Simulation summary

At the r²SCAN level, HfZr3Co4Zn4 (space group Cm) shows a volume of 15.1 Å³ per atom.
According to r²SCAN+SOC, a (110)-oriented surface of RuNbTa$_{2}$ (space group #225) (13.5 Å thick film) has a work function of 4.51 eV.
At the GGA-PBEsol level, the Sn$_{\mathrm{Sb}}$ defect in Cu$_{2}$SrAsSb (space group #129) (1-in-8 replacement) shows a substitution energy of 0.47 eV.
At the LDA level, a (11-20)-oriented surface of Ru$_{3}$Mo$_{2}$W (space group #187) (8.2 Å thick film) shows a work function of 4.51 eV.